Compound	Case	Method	Remark	E(+3/+2) − EV in terms of the 4H-SiC valence band edge [eV]	E(+3/+1) − EV in terms of the 4H-SiC valence band edge [eV]	E(+2/+1) − EV in terms of the 4H-SiC valence band edge [eV]
O vacancy with added H near the interface of SiO2 on 4H-SiC(11-20)	0.6 angstroms inside the SiO₂ (amorphous) from interface 1	HISS	one site in one model; one charge is only metastable; the passivant doesn't stay bonded at the defect; the same calculation in HSE06 missed its lab check	-0.24	-0.44	-0.63